DFT results

3C-SiC (F-43m), W on Si's site, charge +2, no free-carrier scattering, 1e20 defects/cm³; HSE06 (partly with r²SCAN force constants) + T-matrix and Boltzmann transport (remark: the same calculation in r2SCAN missed its lab check on dopants that give free carriers; from a small supercell, whose images affect the defect strongly); lattice thermal conductivity κ_L at 300 K in the mass-only approximation for defect scattering: 181 W/m-K
indium gallium zinc oxide (ZnInGaO4) (#160), iron replacing zinc, ordered model, charge +1, 5 unpaired electrons, no free-carrier scattering, 1e20 defects/cm³, averaged over directions; PBEsol (partly with r²SCAN force constants) + T-matrix and Boltzmann transport (remark: the same calculation in r2SCAN missed its lab check on dopants that give free carriers; the defect's scattering is probably a little low; leaves out scattering by the defect's spin or reorientation; the real, disordered material conducts heat much less well); κ_lat at 300 K with the defect modeled as a pure force-constant perturbation: 22.5 W/m-K